* tetragonal ordered TiMnCoGe0.5Si0.5 [P-4m2]: r2SCAN mean Bader basin volume (Ti) 8.8 Å³, mean Bader basin volume (Mn) 11.8 Å³, mean Bader basin volume (Co) 12.6 Å³, mean Bader basin volume (Ge) 14.2 Å³, mean Bader basin volume (Si) 13.1 Å³
* Y4PtSe3 [Cmmm]: r2SCAN mean Bader basin volume (Y) 15.8 Å³, mean Bader basin volume (Pt) 35.5 Å³, mean Bader basin volume (Se) 32.4 Å³
* orthorhombic Sr2NiPd2 [Immm]: r2SCAN mean Bader basin volume (Sr) 19.6 Å³, mean Bader basin volume (Ni) 21.5 Å³, mean Bader basin volume (Pd) 26.0 Å³
* monoclinic Bi2InCrO6 [P21/c]: r²SCAN+U mean Bader basin volume (Bi) 16.9 Å³, mean Bader basin volume (In) 11.2 Å³, mean Bader basin volume (Cr) 7.8 Å³, mean Bader basin volume (O) 12.4 Å³
* monoclinic Ce4RuAt5 [C2/m]: r²SCAN+rVV10 mean Bader basin volume (Ce) 24.6 Å³, mean Bader basin volume (Ru) 33.5 Å³, mean Bader basin volume (At) 51.2 Å³
* monoclinic ordered Cs1.5Rb0.5NpSe3 [C2/m]: r²SCAN+rVV10 mean Bader basin volume (Cs) 39.6 Å³, mean Bader basin volume (Rb) 27.7 Å³, mean Bader basin volume (Np) 21.1 Å³, mean Bader basin volume (Se) 39.1 Å³
* triclinic AgZn2Ga4 [P1]: r2SCAN mean Bader basin volume (Ag) 19.6 Å³, mean Bader basin volume (Zn) 15.5 Å³, mean Bader basin volume (Ga) 18.0 Å³
* monoclinic C12H8Ag2N4 [C2/c]: r²SCAN+rVV10 mean Bader basin volume (Ag) 23.5 Å³, mean Bader basin volume (C) 9.5 Å³, mean Bader basin volume (N) 12.9 Å³, mean Bader basin volume (H) 6.0 Å³
* tetragonal La5Pd2As [I4/mcm]: r2SCAN mean Bader basin volume (La) 26.1 Å³, mean Bader basin volume (Pd) 29.6 Å³, mean Bader basin volume (As) 35.1 Å³
* tetragonal Au2SiTe4 [I-42m]: r²SCAN+rVV10 mean Bader basin volume (Au) 27.5 Å³, mean Bader basin volume (Si) 17.0 Å³, mean Bader basin volume (Te) 33.4 Å³
* C8H10KNO6S [P-1]: r²SCAN+rVV10 mean Bader basin volume (K) 19.3 Å³, mean Bader basin volume (C) 9.6 Å³, mean Bader basin volume (O) 16.8 Å³, mean Bader basin volume (N) 14.5 Å³, mean Bader basin volume (H) 5.1 Å³, mean Bader basin volume (S) 3.9 Å³
* CeIr3 [R-3m]: r2SCAN mean Bader basin volume (Ce) 17.9 Å³, mean Bader basin volume (Ir) 17.7 Å³
* trigonal CsNaNpCl6 [P-31c]: r²SCAN+U mean Bader basin volume (Cs) 39.9 Å³, mean Bader basin volume (Na) 9.3 Å³, mean Bader basin volume (Np) 18.4 Å³, mean Bader basin volume (Cl) 36.5 Å³
* orthorhombic La2IrCuSn4 [Amm2]: r2SCAN mean Bader basin volume (La) 24.3 Å³, mean Bader basin volume (Ir) 25.9 Å³, mean Bader basin volume (Cu) 17.3 Å³, mean Bader basin volume (Sn) 26.7 Å³
* tetragonal Ca2Pt4Ge3P [P-4m2]: r2SCAN mean Bader basin volume (Ca) 13.6 Å³, mean Bader basin volume (Pt) 23.5 Å³, mean Bader basin volume (Ge) 15.9 Å³, mean Bader basin volume (P) 17.0 Å³
* Rh(NH3)3Cl3 [P21/m]: r²SCAN+rVV10 mean Bader basin volume (Rh) 12.9 Å³, mean Bader basin volume (N) 13.3 Å³, mean Bader basin volume (H) 3.3 Å³, mean Bader basin volume (Cl) 29.1 Å³